At the PBEsol level, LuNi2CuZn2 (Cmmm) shows a ρph(300 K) along the most conductive axis of 6.68 μΩ cm, a ρ_max/ρ_min over crystal directions of 1.81, a ρph(77 K) from Ziman's resistivity formula of 1.59 μΩ cm, a phonon-limited TCR at 300 K of 0.357 % per K, an electron mean free time in the Drude model at 300 K of 16.9 fs and an unscreened plasma energy ħω_p calculated with the PBEsol functional of 5.57 eV.